* Al replacing Ga near the interface of an amorphous Al₂O₃ layer on amorphous InGaZnO₄, a-InGaZnO₄ side, 2.2 Å from interface 1, site with 5 O nearest neighbors: HISS (remark: one site in one model; a metastable level in HSE06; includes a wider rearrangement of the stack; the same calculation in HSE06 missed its lab check) Fermi level above the amorphous InGaZnO₄ VBM at which charge states +1 and 0 have equal formation energy 1.39 eV
* V_Si close to the interface of amorphous SiO₂ deposited on amorphous InGaZnO₄, 1.8 Å deep in a-SiO₂, measured from interface 1: HSE06 (remark: one site in one model; one charge is only metastable; the defect moves or rebonds away from this site; includes a wider rearrangement of the stack; an unsure charge correction; this method missed its lab check) Fermi level above the amorphous InGaZnO₄ VBM at which charge states -2 and -3 have equal formation energy 3.51 eV